Computed values

When NbO5Ta in Pmc2_1 is calculated with DFT (PBE), the Ta2O5–Nb2O5 mixing energy (Pbam endmembers as reference) is 1.612 meV atom⁻¹.